Computed values

Calculations on zeta′-Au5Sn with LDA yield a DOS within ~0.2 eV of E_F of 0.266 states/eV per atom. Calculations on Zr3TaAl2C2 in P3m1, no. 156 (uniaxially strained by -0.75% along [0001]) with r2SCAN yield a DOS within ~0.2 eV of E_F of 0.343 states/eV per atom, a total energy per atom referenced to zero strain of 0.581 meV per atom and a uniaxial normal stress (compression negative) of -1.533 GPa. With MS2, we obtain for Ti2TaCu3 in P3m1 (at 15 GPa) a DOS within ~0.2 eV of E_F of 0.954 states/eV per atom. Calculations on BaCuCoAs2 in I-4m2, no. 119 ((001)-plane biaxial strain: -1%) with PBE yield a DOS within ~0.2 eV of E_F of 0.840 states/eV per atom, a spin polarisation of the electronic states near the Fermi level of -20.93 %, a highest spin moment of any atom of 0.673 Bohr magnetons, a total energy per atom referenced to zero strain of 1.078 meV per atom and an average in-plane stress (tensile positive) of -0.775 GPa. Calculations on ZrHfGeN in R3m (+3% uniaxial strain along [0001]) with r2SCAN yield a DOS within ~0.2 eV of E_F of 0.368 states/eV per atom and a mean Fermi velocity ⟨v_F⟩ of 6.767 10⁵ m/s. With WC, we obtain for Sr2TiNbO6 in P4/mmm a DOS within ~0.2 eV of E_F of 0.210 states/eV per atom. With PBE, we obtain for Mn3FeP4 in Pm, no. 6 ((010)-plane biaxial strain: +1.5%) a DOS within ~0.2 eV of E_F of 0.628 states/eV per atom, a spin polarisation of the electronic states near the Fermi level of -51.72 %, a highest spin moment of any atom of 1.581 Bohr magnetons, a total energy per atom referenced to zero strain of 4.739 meV per atom and an average in-plane stress (tensile positive) of 4.230 GPa. With LAK, we obtain for MnFe2 in Fmmm, no. 69 (under +4.5% shear between [001] and [100]) a DOS within ~0.2 eV of E_F of 0.744 states/eV per atom, a mean Fermi velocity ⟨v_F⟩ of 3.884 10⁵ m/s, a spin polarisation of the electronic states near the Fermi level of -54.85 % and a highest spin moment of any atom of 3.223 Bohr magnetons. With PBE, we obtain for WC-type tungsten mononitride (uniaxially strained by +2.4% along [1-100]) a DOS within ~0.2 eV of E_F of 0.534 states/eV per atom, a mean Fermi velocity ⟨v_F⟩ of 6.783 10⁵ m/s and a uniaxial normal stress (compression negative) of 11.69 GPa. Calculations on ScAuGa in P6_3mc, no. 186 with PBE yield a DOS within ~0.2 eV of E_F of 0.686 states/eV per atom. With WC, we obtain for CoAgAl in P3m1 (on the lattice of CoCuAl) a DOS within ~0.2 eV of E_F of 0.710 states/eV per atom, a mean Fermi velocity ⟨v_F⟩ of 3.578 10⁵ m/s, a spin polarisation of the electronic states near the Fermi level of -17.68 % and a highest spin moment of any atom of 0.688 Bohr magnetons. Experimentally, unstrained MnS2 (pyrite, Pa-3) has an ordered moment of 5 μB (for Mn). With AM05, we obtain for manganese disulfide in Pnnm, no. 58 (uniaxially strained by -1.5% along [100]) a DOS within ~0.2 eV of E_F of 0.292 states/eV per atom, a highest spin moment of any atom of 1.092 Bohr magnetons, a total energy per atom referenced to zero strain of 2.564 meV per atom and a uniaxial normal stress (compression negative) of -3.911 GPa. With r2SCAN, we obtain for Ag2Co3 in R-3m a DOS within ~0.2 eV of E_F of 0.655 states/eV per atom, a spin polarisation of the electronic states near the Fermi level of -63.65 % and a highest spin moment of any atom of 1.946 Bohr magnetons. With PBE, we obtain for Co2Ag2Al3 in Cm, no. 8 (uniaxially strained by +1% along [001]) a DOS within ~0.2 eV of E_F of 0.494 states/eV per atom, a total energy per atom referenced to zero strain of 0.469 meV per atom and a uniaxial normal stress (compression negative) of 1.079 GPa. Calculations on PtCu in P3m1, no. 156 with LDA yield a DOS within ~0.2 eV of E_F of 0.531 states/eV per atom. With PBEsol, we obtain for Sn2GePb5 in Pmm2, no. 25 ((001)-plane biaxial strain: +3%) a DOS within ~0.2 eV of E_F of 0.228 states/eV per atom, a total energy per atom referenced to zero strain of 6.918 meV per atom and an average in-plane stress (tensile positive) of 1.025 GPa.